Formula, System, Theory, Remark, Result
amorphous oxide of Ga and Zn in the atomic ratio 2:1, "O atom (bonded to 2 Ga and 1 Zn; 3.64 Å from the defect) at an O vacancy holding two H (charge 0; as two H on metals; the missing O was bonded to 2 Ga and 1 Zn; nearest metals Ga at 1.7 Å, Zn at 1.8 Å, Ga at 2.1 Å, Ga at 3.0 Å and Ga at 3.3 Å)", LAK on r²SCAN geometries, such values missed their lab check; a learned potential made the glass, quadrupole coupling C_Q of ¹⁷O 4.70 MHz
amorphous oxide of In and Ga in the atomic ratio 1:5, "O atom (bonded to 2 In and 1 Ga at 1.80 to 2.19 Å), defect-free, quenched sample 8", r²SCAN with semicore states, such values missed their lab check; a learned potential made the glass, quadrupole coupling C_Q of ¹⁷O 4.20 MHz
amorphous Ga-Zn oxide (Ga:Zn = 5:1), "O atom (bonded to 2 Ga and 1 Zn; 2.86 Å from the defect) at interstitial H (charge -1; as a hydroxyl; nearest metals Ga at 2.3 Å, Ga at 2.4 Å, Ga at 2.4 Å, Zn at 2.7 Å and Ga at 3.1 Å)", HSE06 on r²SCAN geometries, such values missed their lab check; a learned potential made the glass; metals trap two of the electrons; includes a lasting rearrangement of the glass, quadrupole coupling C_Q of ¹⁷O 5.51 MHz
amorphous phase of In-Ga-Zn-O with 2:1:2 cation stoichiometry, "O atom (bonded to 2 In, 1 Ga and 1 Zn at 1.82 to 2.53 Å), defect-free, quenched sample 5", LAK on r²SCAN geometries, such values missed their lab check; a learned potential made the glass, quadrupole coupling C_Q of ¹⁷O 2.61 MHz
amorphous oxide of In and Ga in the atomic ratio 2:1, "O atom (bonded to 3 In and 1 Ga; 3.99 Å from the defect) at an O vacancy (charge 0; the missing O was bonded to 3 In; nearest metals In at 1.7 Å, In at 2.0 Å, In at 2.2 Å, In at 3.2 Å and In at 3.3 Å)", LAK on r²SCAN geometries, such values missed their lab check; a learned potential made the glass, quadrupole coupling C_Q of ¹⁷O -1.91 MHz
amorphous oxide of Ga and Zn in the atomic ratio 1:1, "O atom (bonded to 1 Ga and 2 Zn at 1.83 to 1.95 Å), defect-free, quenched sample 3", LAK on r²SCAN geometries, such values missed their lab check; a learned potential made the glass, quadrupole coupling C_Q of ¹⁷O 5.37 MHz
amorphous In-Zn oxide (In:Zn = 1:2), "O atom (bonded to 1 In and 2 Zn; 2.61 Å from the defect) at interstitial H (charge -1; as H on metal; nearest metals Zn at 1.6 Å, In at 2.2 Å, Zn at 2.4 Å, Zn at 3.1 Å and In at 3.3 Å)", HSE06 on r²SCAN geometries, such values missed their lab check; a learned potential made the glass; usually not the lowest form at this charge, quadrupole coupling C_Q of ¹⁷O 4.06 MHz
amorphous oxide of In and Zn in the atomic ratio 2:1, "O atom (bonded to 3 In and 1 Zn; 2.74 Å from the defect) at an O vacancy holding one H (charge -1; as H on metal; the missing O was bonded to 3 In; nearest metals In at 1.8 Å, In at 2.1 Å, In at 2.7 Å, In at 3.5 Å and In at 3.6 Å)", HSE06 on r²SCAN geometries, "such values missed their lab check; a learned potential made the glass; it may ionize in a larger cell; metals trap two of the electrons, and in HSE06 such forms are almost never as stable as charge +1", quadrupole coupling C_Q of ¹⁷O 3.41 MHz
amorphous phase of In-Ga-Zn-O with 3:2:1 cation stoichiometry, "O atom (bonded to 3 In and 1 Ga; 3.66 Å from the defect) at an O vacancy (charge +2; the missing O was bonded to 4 In; nearest metals In at 2.4 Å, In at 2.4 Å, In at 2.6 Å, In at 2.7 Å and Ga at 3.3 Å)", r²SCAN, such values missed their lab check; a learned potential made the glass; includes a lasting rearrangement of the glass, quadrupole coupling C_Q of ¹⁷O -2.67 MHz; field-gradient asymmetry η 0.51
amorphous In-Ga-Zn oxide (In:Ga:Zn = 5:1:3), "O atom (bonded to 2 In, 1 Ga and 1 Zn; 3.33 Å from the defect) at an O vacancy (charge +2; the missing O was bonded to 3 In and 1 Zn; nearest metals Zn at 2.1 Å, In at 2.5 Å, In at 2.6 Å, In at 2.8 Å and Zn at 3.1 Å)", r²SCAN, such values missed their lab check; a learned potential made the glass; includes a lasting rearrangement of the glass, quadrupole coupling C_Q of ¹⁷O 2.93 MHz; field-gradient asymmetry η 0.33
amorphous oxide of In and Zn in the atomic ratio 5:1, "O atom (bonded to 4 In; 3.46 Å from the defect) at an O vacancy (charge 0; the missing O was bonded to 4 In; nearest metals In at 1.9 Å, In at 1.9 Å, In at 2.3 Å, In at 2.4 Å and In at 3.8 Å)", HSE06 on r²SCAN geometries, such values missed their lab check; a learned potential made the glass; it may ionize in a larger cell, quadrupole coupling C_Q of ¹⁷O 2.96 MHz
amorphous In-Ga-Zn oxide (In:Ga:Zn = 2:3:1), "O atom (bonded to 2 Ga and 1 Zn; 1.90 Å from the defect) at interstitial H (charge +1; as a hydroxyl; nearest metals Zn at 2.5 Å, Ga at 2.6 Å, In at 2.6 Å, In at 2.7 Å and In at 2.7 Å)", HSE06 on r²SCAN geometries, such values missed their lab check; a learned potential made the glass, quadrupole coupling C_Q of ¹⁷O 6.00 MHz
amorphous oxide of In and Zn in the atomic ratio 1:3, "O atom (bonded to 3 In; 3.70 Å from the defect) at interstitial H (charge -1; as a hydroxyl; nearest metals In at 2.4 Å, In at 2.5 Å, Zn at 2.6 Å, Zn at 2.8 Å and In at 3.0 Å)", r²SCAN, "such values missed their lab check; a learned potential made the glass; it may ionize in a larger cell; metals trap two of the electrons, and in HSE06 such forms are almost never as stable as charge +1", quadrupole coupling C_Q of ¹⁷O 3.84 MHz; field-gradient asymmetry η 0.23
amorphous In₂O₃ (a-In₂O₃), "O atom (bonded to 3 In; 3.61 Å from the defect) at an O vacancy with one H 2.5 Å away (charge -1; as H on metal; the missing O was bonded to 3 In; the metals nearest to the vacant site are In at 1.7 Å, In at 2.0 Å, In at 2.5 Å, In at 3.3 Å and In at 4.0 Å)", HSE06 on r²SCAN geometries, "such values missed their lab check; a learned potential made the glass; it may ionize in a larger cell; metals trap two of the electrons, and in HSE06 such forms are almost never as stable as charge +1", quadrupole coupling C_Q of ¹⁷O 3.73 MHz
amorphous oxide of In and Ga in the atomic ratio 1:1, "O atom (bonded to 2 In and 1 Ga; 3.67 Å from the defect) at interstitial H (charge -1; as a hydroxyl; nearest metals Ga at 2.6 Å, In at 2.7 Å, In at 2.9 Å, In at 2.9 Å and Ga at 2.9 Å)", r²SCAN, "such values missed their lab check; a learned potential made the glass; metals trap two of the electrons, and in HSE06 such forms are almost never as stable as charge +1", quadrupole coupling C_Q of ¹⁷O 5.31 MHz; field-gradient asymmetry η 0.55
amorphous Ga2O3, "O atom (bonded to 3 Ga at 1.82 to 2.00 Å), defect-free, quenched sample 6", LAK on r²SCAN geometries, such values missed their lab check; a learned potential made the glass, quadrupole coupling C_Q of ¹⁷O 5.35 MHz
amorphous oxide of In and Ga in the atomic ratio 1:2, "O atom (of a hydroxyl; neighbours Ga at 1.87 Å (which has 4 O), Ga at 1.96 Å (6 O); H at 0.976 Å; 0.98 Å from the defect) at interstitial H (charge +1; as a hydroxyl; nearest metals Ga at 2.4 Å, Ga at 2.5 Å, In at 3.0 Å, Ga at 3.2 Å and Ga at 3.3 Å)", r²SCAN, such values missed their lab check; a learned potential made the glass; includes a lasting rearrangement of the glass, quadrupole coupling C_Q of ¹⁷O 6.78 MHz; field-gradient asymmetry η 0.70
amorphous oxide of Ga and Zn in the atomic ratio 1:5, "O atom (bonded to 4 Zn; 3.31 Å from the defect) at an O vacancy (charge +2; the missing O was bonded to 4 Zn; nearest metals Zn at 2.0 Å, Zn at 2.2 Å, Zn at 2.6 Å, Zn at 2.9 Å and Zn at 3.3 Å)", r²SCAN, such values missed their lab check; a learned potential made the glass, quadrupole coupling C_Q of ¹⁷O 3.78 MHz; field-gradient asymmetry η 0.59
amorphous oxide of Ga and Zn in the atomic ratio 1:2, "O atom (bonded to 1 Ga and 2 Zn; 2.99 Å from the defect) at interstitial H (charge -1; as H on metal; nearest metals Ga at 1.6 Å, Ga at 2.4 Å, Zn at 3.0 Å, Zn at 3.2 Å and Zn at 3.3 Å)", r²SCAN, such values missed their lab check; a learned potential made the glass; usually not the lowest form at this charge; includes a lasting rearrangement of the glass, quadrupole coupling C_Q of ¹⁷O 5.06 MHz; field-gradient asymmetry η 0.39
amorphous phase of In-Ga-Zn-O with 5:1:6 cation stoichiometry, "O atom (bonded to 2 In and 2 Zn; 3.42 Å from the defect) at an O vacancy with one H 3.3 Å away (charge -1; as H on metal; the missing O was bonded to 2 In and 2 Zn; the metals nearest to the vacant site are In at 1.6 Å, Zn at 1.8 Å, Zn at 2.0 Å, Zn at 2.3 Å and Zn at 3.6 Å)", HSE06 on r²SCAN geometries, "such values missed their lab check; a learned potential made the glass; it may ionize in a larger cell; metals trap two of the electrons, and in HSE06 such forms are almost never as stable as charge +1", quadrupole coupling C_Q of ¹⁷O 1.20 MHz
amorphous oxide of In and Zn in the atomic ratio 1:5, "O atom (bonded to 4 Zn at 1.92 to 2.16 Å), defect-free, quenched sample 3", LAK on r²SCAN geometries, such values missed their lab check; a learned potential made the glass, quadrupole coupling C_Q of ¹⁷O 2.76 MHz
amorphous oxide of In and Ga in the atomic ratio 3:1, "O atom (bonded to 4 In; to 3 In and 1 Ga without the defect; 3.07 Å from the defect) at an O vacancy with one H 2.3 Å away (charge -1; as H on metal; the missing O was bonded to 4 In; the metals nearest to the vacant site are Ga at 1.6 Å, In at 2.2 Å, In at 2.3 Å, In at 2.6 Å and In at 3.7 Å)", LAK on r²SCAN geometries, "such values missed their lab check; a learned potential made the glass; it may ionize in a larger cell; metals trap two of the electrons, and in HSE06 such forms are almost never as stable as charge +1; the sign means little, as η is near 1", quadrupole coupling C_Q of ¹⁷O 2.82 MHz
amorphous phase of In-Ga-Zn-O with 1:2:1 cation stoichiometry, "O atom (neighbours Ga at 1.80 Å (which has 4 O), Ga at 1.85 Å (4 O), Zn at 2.11 Å (4 O); 2.68 Å from the defect) at an O vacancy holding one H (charge -1; as H on metal; the missing O was bonded to 2 Ga and 1 Zn; nearest metals Ga at 1.4 Å, Ga at 2.1 Å, Zn at 2.6 Å, Ga at 2.9 Å and Ga at 3.1 Å)", HSE06 on r²SCAN geometries, "such values missed their lab check; a learned potential made the glass; it may ionize in a larger cell; metals trap two of the electrons, and in HSE06 such forms are almost never as stable as charge +1", quadrupole coupling C_Q of ¹⁷O 5.89 MHz; field-gradient asymmetry η 0.38
amorphous In-Ga-Zn oxide (In:Ga:Zn = 2:1:3), "O atom (bonded to 4 In; 4.00 Å from the defect) at an O vacancy (charge 0; the missing O was bonded to 3 In and 1 Zn; nearest metals In at 1.9 Å, Zn at 2.3 Å, In at 2.4 Å, In at 2.5 Å and Zn at 2.8 Å)", HSE06 on r²SCAN geometries, such values missed their lab check; a learned potential made the glass; it may ionize in a larger cell, quadrupole coupling C_Q of ¹⁷O -2.13 MHz
amorphous phase of In-Ga-Zn-O with 1:4:1 cation stoichiometry, "O atom (bonded to 3 Ga and 1 Zn; 2.83 Å from the defect) at an O vacancy holding one H (charge -1; as H on metal; the missing O was bonded to 1 In, 1 Ga and 1 Zn; nearest metals Zn at 2.2 Å, Ga at 2.2 Å, In at 2.5 Å, Ga at 2.8 Å and Zn at 3.1 Å)", r²SCAN, "such values missed their lab check; a learned potential made the glass; it may ionize in a larger cell; metals trap two of the electrons, and in HSE06 such forms are almost never as stable as charge +1; the sign means little, as η is near 1", quadrupole coupling C_Q of ¹⁷O 3.04 MHz; field-gradient asymmetry η 0.91